Computed values

PBE+D3(BJ) run on periclase (MgO), (110) surface, 22.5 Å thick film finished: VBM depth below vacuum = 4.66 eV [lab value: MgO (Fm-3m): ionisation energy = 9.1 eV (UPS)]
PBE run on RbAlHf2SO5 [Pmmm] (remark: doubtful) finished: directional harmonic mean hole mass ⟨1/mh*⟩⁻¹ = 1.000 m_0
PET-OMat-S (machine-learned potential) run on Cd4Mg3ZnSe3Te5 [Pm] finished: E_form = -0.69 eV atom⁻¹
LDA run on TiAg2BaS4 [I222, #23] finished: bulk modulus = 52 GPa
PBEsol run on Ga2InP3 (10-10) [P63mc, #186], 10.2 Å thick film finished: VBM depth below vacuum = 5.06 eV
r2SCAN+D4 run on Na2H6SeSO10 [P1, #1] finished: E_form = -1.31 eV atom⁻¹
PBE+rVV10L run on rock-salt TlBr (001), 16.9 Å thick film finished: calculated band gap = 2.38 eV [lab value: bulk TlBr (CsCl type, Pm-3m): band gap = 2.68 eV (indirect)]
vdW-DF2 run on scheelite-type LuVO4 [I41/a], (001) surface, 11.0 Å film finished: VBM depth below vacuum = 7.64 eV
PBEsol run on ordered NiGe0.5Si0.5 (010) [Pmc21, #26], 16.9 Å thick film finished: surface energy per unit area = 2.25 J/m^2
PBEsol run on MoB [I41/amd], (110) surface, 6.6 Å film (remark: doubtful: it includes the strain energy of another functional's geometry) finished: surface energy per unit area = 3.03 J/m^2
PET-OMat-S (machine-learned potential) run on ZnSiN2 [P3m1] finished: modulus of rigidity (Hill average) = 91.46 GPa, Young's modulus (Voigt–Reuss–Hill average) = 231.0 GPa, C11 = 294.3 GPa, C12 = 111.9 GPa, C13 = 73.52 GPa, C33 = 354.1 GPa
r2SCAN run on In3NAsSb [P3m1, #156] finished: near-Fermi-level density of states (DOS, window half-width ≈ 0.4 eV) = 0.151 states/eV per atom